With DFT-LDA, we obtain for a 2D form of LaOBiSeS (remark: doubtful: it includes the strain energy of another functional's geometry) an energy of mixing from LaOBiS2 and LaOBiSe2 as such sheets of -16.66 meV/atom.